| Crystal | Space group | Case | Method | Remark | Result |
|---|---|---|---|---|---|
| Ti5WMn4 | P4/mmm | at p = 4 GPa | mTASK | - | density of states within about 0.2 eV of the Fermi energy 0.993 states/eV per atom |
| CaYIr2Ga | Imm2 | - | DFT (LDA) | doubtful: it includes the strain energy of another functional's geometry | formation enthalpy -0.7 eV/atom |
| SrRu2GeAs | Cm | - | DFT (r2SCAN) | - | density of states within about 0.4 eV of the Fermi energy 0.451 states/eV per atom; ΔE relative to the I4mm configuration 3.216 meV/atom |
| PdPb | Cmcm | - | DFT (r2SCAN) | - | B_0 93 GPa |